r2SCAN+D3(BJ)+SOC gives Sr3Mg9Zn2 in Immm a density of electronic states g(E) within roughly 0.4 eV on either side of the Fermi level of 0.540 states/eV per atom. vdW-DF2 gives a neutral Nb interstitial in TaNbMo2P4 in P3m1 (48-atom cell) (remark: doubtful: a label or description may not fit the structure that was computed) a density of electronic states g(E) within roughly 0.4 eV on either side of the Fermi level of 0.457 states/eV per atom. hybrid DFT (HSE06) gives a neutral titanium vacancy (14-fold site) in Ti3IrO in I4/mcm (30-site supercell) a density of electronic states g(E) within roughly 0.4 eV on either side of the Fermi level of 0.425 states/eV per atom. DFT (r2SCAN) gives a niobium atom occupying a scandium lattice site in ScCo4Sb2 in P42/mnm (1 in every 4 substituted) a density of electronic states g(E) within roughly 0.4 eV on either side of the Fermi level of 0.683 states/eV per atom, a DOS spin polarization near EF of -52.04 %, a net spin magnetic moment per cell of 24.38 Bohr magnetons and a largest local spin magnetic moment μ_spin of 1.681 Bohr magnetons. EV93 predicts that Zr3AlO in Cmcm has a density of electronic states g(E) within roughly 0.4 eV on either side of the Fermi level of 0.591 states/eV per atom. DFT-PBEsol gives Se substituting for P (site 1 of 2) in LaYIr2P2O2 in P4mm (1 in 8) a density of electronic states g(E) within roughly 0.4 eV on either side of the Fermi level of 0.272 states/eV per atom. DFT-PBEsol gives a neutral Rh-on-In antisite in IrRhIn2 in P4/mmm (32-atom cell) a density of electronic states g(E) within roughly 0.4 eV on either side of the Fermi level of 0.535 states/eV per atom. DFT-PBEsol predicts that a neutral cobalt-on-indium antisite defect in Y3Co3In in Cmcm (42-site supercell) has a density of electronic states g(E) within roughly 0.4 eV on either side of the Fermi level of 0.972 states/eV per atom, a DOS spin polarization near EF of -13.90 %, a net spin magnetic moment per cell of 8.211 Bohr magnetons and a largest local spin magnetic moment μ_spin of 1.531 Bohr magnetons. r2SCAN+D3(BJ) predicts that a chlorine atom occupying a selenium lattice site (site 3 of 7) in TiMo3Se7Te in P1 (1 in every 14 substituted) has a density of electronic states g(E) within roughly 0.4 eV on either side of the Fermi level of 0.345 states/eV per atom. r2SCAN+rVV10 gives La8SnBi3Te4 in R-3m a density of electronic states g(E) within roughly 0.4 eV on either side of the Fermi level of 0.412 states/eV per atom. SOGGA predicts that Mo2Ga2C in P63/mmc has a density of electronic states g(E) within roughly 0.4 eV on either side of the Fermi level of 0.422 states/eV per atom. DFT-PBEsol predicts that an antimony atom occupying an indium lattice site in Ni3In in P63/mmc (1 in every 6 substituted) has a density of electronic states g(E) within roughly 0.4 eV on either side of the Fermi level of 1.192 states/eV per atom and a largest local spin magnetic moment μ_spin of 0.000 Bohr magnetons. GFN1-xTB (tight binding) predicts that an arsenic atom occupying a selenium lattice site (site 2 of 2) in NbSe2 in Cm (1 in every 24 substituted) (remark: doubtful: the cells may differ in a second way, such as a distortion that only some of them made, so their differences needn't come from the stated change) has a density of electronic states g(E) within roughly 0.4 eV on either side of the Fermi level of 1.102 states/eV per atom. r2SCAN+D3(BJ)-ATM predicts that BaInAs in Pnma has a density of electronic states g(E) within roughly 0.4 eV on either side of the Fermi level of 0.186 states/eV per atom. DFT (r2SCAN) predicts that a neutral nickel vacancy (site 3 of 5) in MnNi14As in P4/mmm (32-site supercell) has a density of electronic states g(E) within roughly 0.4 eV on either side of the Fermi level of 0.965 states/eV per atom, a DOS spin polarization near EF of -63.33 %, a net spin magnetic moment per cell of 24.49 Bohr magnetons and a largest local spin magnetic moment μ_spin of 3.650 Bohr magnetons. DFT (LDA) predicts that HfZr3Sb2P2 in P3m1 has a density of electronic states g(E) within roughly 0.4 eV on either side of the Fermi level of 0.312 states/eV per atom.